r²SCAN + transition-state theory with r²SCAN vibrations gives Al3Hf (I4/mmm) (0.2 at.% excess Hf, D022 structure) (remark: this method missed its lab check on diffusion in compounds; a lower path may exist) an Arrhenius activation energy of the basal-plane mass-transport diffusion coefficient of Hf (not the tracer coefficient) at 300 °C of 2.61 eV, a log10 D of Hf (D in cm²/s, net transport, not tracer) at 100 °C, perpendicular to the c axis of -39.6, a log10 D of Hf (D in cm²/s, net transport, not tracer) at 300 °C, perpendicular to the c axis of -27.3, a log10 D of Hf (D in cm²/s, net transport, not tracer) at 400 °C, perpendicular to the c axis of -23.9, a pre-exponential factor of the net-transport (non-tracer) diffusion coefficient of Hf in the basal plane of 4e-05 cm²/s and a basal-plane activation volume ΔV* of the net-transport diffusion coefficient of Hf (not the tracer coefficient) of 0.34 atomic volumes.